1. Bi4 S7 Sb1 (space group Cm), (001)-oriented surface: RPBE (remark: relaxed again to a c axis 14% longer than its try's) hydrogen adsorption energy calculated with the RPBE functional 0.28 eV
2. Te3 Ti1 (space group P21/m): r2SCAN+rVV10 heat of formation -0.58 eV per atom
3. Li2NiMnTi2O8 (space group C2/m): r2SCAN+U magnetic moment per atom 0.00 μ_B/atom
4. La2Mo2O7 (space group Pnnm), (010) surface: r2SCAN+U adsorption energy of atomic hydrogen on a surface anion -0.47 eV
5. O4 Pb1 Zr1 (space group Cmmm): G0W0@r2SCAN calculated E_g^G₀W₀ 2.63 eV
6. Cu3 Ti1 Zn1 (space group Cmcm): r²SCAN magnetic moment per atom 0.00 μ_B/atom
7. KNdTe4 (space group P4/nbm): HSE (remark: 4f moments left out) magnetic moment per atom 0.00 μ_B/atom
8. Al23 Ca16 O52 Sb1 (space group I-4): HSE calculated band gap with SOC 2.92 eV
9. Al3 Hf2 (space group Fdd2): r2SCAN+rVV10 density ρ 8.15 g/cm^3, E_compound − E_competing phases 22 meV atom⁻¹, cohesion energy 5.40 eV per atom, N(E_F) 0.44 per eV per atom [experimental value: density 8.036 g/cm³ (X-ray)]
10. Be2 O7 Rb2 Si2 (space group Pnn2): r²SCAN heat of formation -2.81 eV per atom
11. Zr5CuSb3 (space group P63/mcm): r²SCAN magnetic moment per atom 0.00 μ_B/atom
12. rock-salt CaO, P interstitial: r2SCAN, against HSE06's band edges position of the defect's donor level below E_CBM 2.52 eV, acceptor charge transition level referenced to the VBM 2.80 eV, ionisation energy of the defect's deepest level with respect to the closer band edge 2.52 eV
13. Ca1 Cr1 O12 P3 Ti1 (space group R3c): r2SCAN+U heat of formation -2.83 eV per atom
14. C1 Ga2 Ta4 (space group Pbam), (111)-oriented surface: r²SCAN surface energy per unit area 2.46 J/m^2
15. defect chalcopyrite ZnGa2Se4 (space group I-4): DD-r2SCANH with spin-orbit coupling lowest direct band-to-band transition energy minus band gap in DD-r2SCANH 0.00 eV
16. PtN (space group F-43m): r²SCAN volume 13.3 Å³ per atom